formula & space group & method & result \\
\hline
Pt7NiGe2Si6 & Pm & LDA & shortest Ni–neighbor distance in the first coordination shell 2.350 Å; distance from nickel to the furthest atom in its first coordination sphere 2.862 Å \\
Sn$_{2}$Ag$_{3}$Ni$_{3}$ & Pm, no. 6 & PBE & shortest Ni–neighbor distance in the first coordination shell 2.539 Å; distance from nickel to the furthest atom in its first coordination sphere 3.084 Å \\
NiPtCo$_{2}$Si$_{4}$ & Pm, no. 6 & r2SCAN & shortest Ni–neighbor distance in the first coordination shell 2.325 Å; distance from nickel to the furthest atom in its first coordination sphere 2.819 Å \\
Ni$_{3}$Pt & P2/m, no. 10 & PBE & shortest Ni–neighbor distance in the first coordination shell 2.487 Å; distance from nickel to the furthest atom in its first coordination sphere 3.107 Å \\
NiPdPt$_{2}$Si$_{4}$ & Pm, no. 6 & PBE & shortest Ni–neighbor distance in the first coordination shell 2.363 Å; distance from nickel to the furthest atom in its first coordination sphere 2.875 Å \\
Cu$_{4}$Ni$_{3}$ & C2/m, no. 12 & PBEsol & shortest Ni–neighbor distance in the first coordination shell 2.440 Å; distance from nickel to the furthest atom in its first coordination sphere 2.509 Å \\
ordered NiSi$_{0.25}$Ge$_{0.75}$ & P2$_{1}$/m, no. 11 & LDA & shortest Ni–neighbor distance in the first coordination shell 2.254 Å; distance from nickel to the furthest atom in its first coordination sphere 2.765 Å \\
Ni$_{3}$PtSi$_{4}$ & Pm, no. 6 & PBE & shortest Ni–neighbor distance in the first coordination shell 2.262 Å; distance from nickel to the furthest atom in its first coordination sphere 2.799 Å \\
PtNi3SiGe3 & Pm & PBEsol & shortest Ni–neighbor distance in the first coordination shell 2.309 Å; distance from nickel to the furthest atom in its first coordination sphere 2.876 Å \\
Ni$_{3}$Co$_{4}$Fe$_{7}$ & Pm, no. 6 & PBEsol & shortest Ni–neighbor distance in the first coordination shell 2.460 Å; distance from nickel to the furthest atom in its first coordination sphere 2.513 Å \\
NiPdGe$_{2}$ & P2$_{1}$/m, no. 11 & LDA & shortest Ni–neighbor distance in the first coordination shell 2.306 Å; distance from nickel to the furthest atom in its first coordination sphere 2.858 Å \\
Ni$_{2}$PdPtSi$_{4}$ & Pm, no. 6 & PBEsol & shortest Ni–neighbor distance in the first coordination shell 2.336 Å; distance from nickel to the furthest atom in its first coordination sphere 2.798 Å \\
Pt2Ni3Cu5 & C2/m & PBE & shortest Ni–neighbor distance in the first coordination shell 2.559 Å; distance from nickel to the furthest atom in its first coordination sphere 2.620 Å \\
Al$_{7}$Ni & C2/m, no. 12 & PBEsol & shortest Ni–neighbor distance in the first coordination shell 2.583 Å; distance from nickel to the furthest atom in its first coordination sphere 2.822 Å \\
NiCoRu & Cm, no. 8 & PBEsol & shortest Ni–neighbor distance in the first coordination shell 2.483 Å; distance from nickel to the furthest atom in its first coordination sphere 2.572 Å \\
Co3Ni & P2/m & PBEsol & shortest Ni–neighbor distance in the first coordination shell 2.429 Å; distance from nickel to the furthest atom in its first coordination sphere 2.461 Å \\
Ni$_{3}$PtGe$_{2}$Si$_{2}$ & Pm, no. 6 & PBE & shortest Ni–neighbor distance in the first coordination shell 2.323 Å; distance from nickel to the furthest atom in its first coordination sphere 2.988 Å \\
NiCo$_{2}$RuSi$_{8}$ & Cm, no. 8 & PBE & shortest Ni–neighbor distance in the first coordination shell 2.347 Å; distance from nickel to the furthest atom in its first coordination sphere 2.394 Å \\
NiCoF$_{4}$ & P2$_{1}$/c, no. 14 & PBEsol & shortest Ni–neighbor distance in the first coordination shell 1.991 Å; distance from nickel to the furthest atom in its first coordination sphere 2.000 Å \\
NiCoFe$_{2}$ & Cm, no. 8 & PBE & shortest Ni–neighbor distance in the first coordination shell 2.495 Å; distance from nickel to the furthest atom in its first coordination sphere 2.595 Å \\
NiPS$_{3}$ & C2/m, no. 12 & rVV10 & shortest Ni–neighbor distance in the first coordination shell 2.465 Å; distance from nickel to the furthest atom in its first coordination sphere 2.467 Å \\
PtNiGeSi & P21/m & PBE & shortest Ni–neighbor distance in the first coordination shell 2.365 Å; distance from nickel to the furthest atom in its first coordination sphere 2.775 Å \\
Al$_{2}$Ni & C2/m, no. 12 & PBEsol & shortest Ni–neighbor distance in the first coordination shell 2.464 Å; distance from nickel to the furthest atom in its first coordination sphere 2.843 Å \\
Ni$_{5}$PtFe$_{4}$ & P2/m, no. 10 & PBEsol & shortest Ni–neighbor distance in the first coordination shell 2.446 Å; distance from nickel to the furthest atom in its first coordination sphere 2.588 Å \\
FeCo2Ni & C2/m & PBE & shortest Ni–neighbor distance in the first coordination shell 2.493 Å; distance from nickel to the furthest atom in its first coordination sphere 2.521 Å \\
ordered NiGe$_{0.5}$Si$_{0.5}$ & P2$_{1}$/m, no. 11 & PBEsol & shortest Ni–neighbor distance in the first coordination shell 2.263 Å; distance from nickel to the furthest atom in its first coordination sphere 2.782 Å \\
LiNiO2 & C2/m & PBEsol & shortest Ni–neighbor distance in the first coordination shell 1.887 Å \\
ordered Ni$_{2}$In$_{1.5}$Al$_{1.5}$ & P2/m, no. 10 & PBE & shortest Ni–neighbor distance in the first coordination shell 2.407 Å; distance from nickel to the furthest atom in its first coordination sphere 2.818 Å \\
Ni$_{4}$ZrSrP$_{4}$ & C2/m, no. 12 & PBEsol & shortest Ni–neighbor distance in the first coordination shell 2.190 Å; distance from nickel to the furthest atom in its first coordination sphere 2.353 Å \\